- homogeneous gas reaction WOCl<sub>4</sub> + GeH<sub>2</sub> → WO(GeH<sub>2</sub>Cl)Cl<sub>3</sub> (bond insertion): ωB97X-D3(BJ) d(W-Cl) for the reacting bond of reactant 1 2.28 Å, Mayer bond index for the W-Cl bond that reacts in the first reactant 1.10, q(W) (Hirshfeld, reactant 1) 0.69 e
- activated complex in the gas-phase protolytic reaction between WH<sub>2</sub>(O)Cl<sub>2</sub> and H<sub>2</sub> that yields WH<sub>3</sub>(O)Cl and HCl, singlet path: ωB97X-V r(W–Cl) for the bond being broken 2.63 Å, MBO of the breaking W–Cl bond 0.50, breaking H–H bond length 1.12 Å, MBO of the breaking H–H bond 0.27, length of the forming W–H bond 1.79 Å, Mayer bond order of the developing tungsten–hydrogen bond 0.62